DFT results

Within HSE06, a substitutional Nb impurity at the S site (site 1 of 2) in monoclinic Bi2S3O12 (C2/c) (1-in-6 replacement) (remark: doubtful: it includes the strain energy of another functional's geometry) is found to have a substitution energy of -1.6 eV.
A substitutional Ga impurity at the Al site in tetragonal TiAlN2 (I-42d) (1-in-8 replacement) was studied in HSE06 (remark: doubtful: the cells may differ in a second way, such as a distortion that only some of them made, so their differences needn't come from the stated change), where its substitution energy equals 1.7 eV.
Within HSE06, a substitutional C impurity at the P site in trigonal BaGaP2O8 (P-3) (1-in-6 replacement) is found to have a substitution energy of 6.7 eV.
Within N12, a substitutional Mg impurity at the La site in monoclinic LaNi2O4 (C2/c) (1-in-4 replacement) (remark: doubtful: it includes the strain energy of another functional's geometry) is found to have a substitution energy of 4.3 eV.
A substitutional Ni impurity at the Pd site in cubic Pd6Cu2B (Fm-3m) (1-in-24 replacement) was studied in LDA (remark: doubtful: it includes the strain energy of another functional's geometry), where its substitution energy equals 0.4 eV.
A substitutional Fe impurity at the Pt site in cubic lithium hexahydridoplatinate(IV) (Fm-3m) (1-in-8 replacement) was studied in AM05, where its substitution energy equals 3.5 eV.
Within SevenNet-0 (machine-learned potential), a substitutional Bi impurity at the Ti site in Cr3Si-type Ti3Pt (1-in-24 replacement) is found to have a substitution energy of 1.0 eV.
Within HSE06, a substitutional As impurity at the Bi site in mullite-type Bi2Fe4O9 (1-in-4 replacement) (remark: not the ground state; doubtful: it includes the strain energy of another functional's geometry) is found to have a substitution energy of -0.1 eV.